Simulation summary

rhombohedral Zr3NbCo8 (R3m, #160) by r²SCAN+rVV10 -> formation enthalpy -0.11 eV/atom
orthorhombic NaCdAs (Pnma, #62) by optB86b-vdW (remark: doubtful: it includes the strain energy of another functional's geometry) -> formation enthalpy -0.38 eV/atom